Simulation summary

Q: What does hybrid DFT (HSE06) give for cubic SrLaAlGeO$_6$ [F$\bar{4}$3m, no. 216]?
A: The calculated bandgap energy is 5.22 eV.

Q: What does hybrid DFT (HSE06) give for tetragonal CuGaSi$_2$As$_4$ [I$\bar{4}$2m, no. 121]?
A: The calculated bandgap energy is 0.60 eV.

Q: What does rev-vdW-DF2 give for tetragonal ZnIn$_2$SnAs$_4$ (zinc indium tin arsenide) [I$\bar{4}$, no. 82]?
A: The calculated bandgap energy is 0.00 eV.

Task: estimate the G0W0 with spin-orbit coupling result for rhombohedral Li$_4$MgTe$_3$ (lithium magnesium telluride) [R$\bar{3}$m, no. 166].
Answer: calculated bandgap energy 3.46 eV

Q: What does DD-r2SCANH with spin-orbit coupling give for cubic MgIr$_2$S$_4$ (magnesium iridium sulfide) [Fd$\bar{3}$m, no. 227]?
A: The calculated bandgap energy is 2.13 eV.

Q: What does DD-r2SCANH with spin-orbit coupling give for trigonal ordered K$_{0.5}$Na$_{0.5}$Cu$_3$S$_2$ [P$\bar{3}$m1, no. 164]?
A: The calculated bandgap energy is 2.22 eV.

Task: estimate the hybrid DFT (HSE06) result for orthorhombic LaAlS$_3$ (lanthanum aluminum sulfide) [Pnma, no. 62].
Answer: calculated bandgap energy 1.46 eV

Task: estimate the hybrid DFT (HSE06) result for Mg$_3$Al$_2$Si$_3$O$_{12}$ garnet.
Answer: calculated bandgap energy 7.06 eV
Experiment gives Mg3Al2Si3O12 (Ia-3d) a band gap of 8.7 eV (pyrope, 300 K, normal-incidence specular reflectance).

Q: What does hybrid DFT (HSE06) give for pyrite-type iron(II) fluoride?
A: The calculated bandgap energy is 3.76 eV.

Task: estimate the hybrid DFT (HSE06) result for orthorhombic BaSrAgInP$_2$H$_2$ [Pmna, no. 53].
Answer: calculated bandgap energy 1.75 eV

Task: estimate the DFT (r2SCAN) result for orthorhombic LaWB$_4$ (lanthanum tungsten boride) [Pbam, no. 55].
Answer: calculated bandgap energy 0.33 eV

Task: estimate the DFT (r2SCAN) result for hexagonal Ba$_3$IrN$_3$ (barium iridium nitride) [P6$_3$/m, no. 176].
Answer: calculated bandgap energy 0.00 eV

Q: What does hybrid DFT (HSE06) give for NaSi3As3 [Cmc21]?
A: The calculated bandgap energy is 1.51 eV.

Task: estimate the hybrid DFT (HSE06) result for hexagonal Ba$_3$SnO (barium tin oxide) [P6$_3$/mmc, no. 194].
Answer: calculated bandgap energy 0.15 eV

Q: What does r2SCAN+rVV10 give for ErCl3 [P42/mnm] (remark: 4f levels left out)?
A: The calculated bandgap energy is 5.01 eV.

Q: What does hybrid DFT (HSE06) give for ZnAlON [Pmc21]?
A: The calculated bandgap energy is 3.43 eV.

Q: What does hybrid DFT (HSE06) give for triclinic CuCdSnGeSiAs$_5$ [P1, no. 1]?
A: The calculated bandgap energy is 0.65 eV.

Task: estimate the hybrid DFT (HSE06) result for BiO(IO3) [Pca21].
Answer: calculated bandgap energy 3.54 eV
Measurements on it find an optical gap of 3.13 eV (orthorhombic, powder, 298 K, indirect, UV-vis diffuse reflectance).

Task: estimate the r2SCAN+rVV10 result for orthorhombic Cs$_2$In$_2$Sb$_2$I [Immm, no. 71].
Answer: calculated bandgap energy 0.00 eV

Q: What does hybrid DFT (HSE06) give for rhombohedral ZrV(BO$_3$)$_2$ [R$\bar{3}$, no. 148]?
A: The calculated bandgap energy is 2.54 eV.

Task: estimate the r2SCAN+rVV10 result for triclinic Cu$_3$Cd$_6$In$_3$Sn$_2$S$_{14}$ [P1, no. 1].
Answer: calculated bandgap energy 0.87 eV

Q: What does rev-vdW-DF2 give for rhombohedral Sb$_6$Te$_{13}$ [R$\bar{3}$m, no. 166]?
A: The calculated bandgap energy is 0.00 eV.

Task: estimate the hybrid DFT (HSE06) result for orthorhombic BPSe$_4$ [I222, no. 23].
Answer: calculated bandgap energy 1.82 eV

Q: What does DFT (r2SCAN) give for tetragonal Dy$_2$MgSi$_2$ (dysprosium magnesium silicide) [P4/mbm, no. 127] (remark: 4f levels left out)?
A: The calculated bandgap energy is 0.00 eV.

Q: What does DFT (r2SCAN) give for Mn5Fe2H12 [R3]?
A: The calculated bandgap energy is 0.00 eV.

Q: What does hybrid DFT (HSE06) give for cubic RhPTe [P2$_1$3, no. 198]?
A: The calculated bandgap energy is 1.26 eV.

Q: What does GW (G0W0@r2SCAN) give for cubic BeTe (beryllium telluride) [F$\bar{4}$3m, no. 216] (start: r²SCAN)?
A: The calculated bandgap energy is 3.23 eV.
Experiment gives BeTe (F-43m) a band gap of 2.8 eV.

Q: What does hybrid DFT (HSE06) give for cubic LaNiBi intermetallic [F$\bar{4}$3m, no. 216]?
A: The calculated bandgap energy is 0.55 eV.

Q: What does hybrid DFT (HSE06) give for monoclinic As$_2$Se$_2$S [C2/m, no. 12]?
A: The calculated bandgap energy is 1.11 eV.
Measurements on As2Se2S (amorphous) find an optical gap of 1.62 eV (298 K, glass; edge at 15% transmission, 0.178 cm thick (absorption about 8 cm-1), optical transmission).

Task: estimate the r2SCAN0 result for monoclinic Rb$_3$TaO$_3$(O$_2$) [P2$_1$/c, no. 14].
Answer: calculated bandgap energy 6.09 eV

Task: estimate the r2SCAN+rVV10 result for tetragonal MnRhZr$_2$Te$_2$ (manganese rhodium zirconium telluride) [P$\bar{4}$m2, no. 115].
Answer: calculated bandgap energy 0.74 eV

Task: estimate the hybrid DFT (HSE06) result for monoclinic SnB$_2$O$_5$ [P2$_1$/c, no. 14].
Answer: calculated bandgap energy 3.79 eV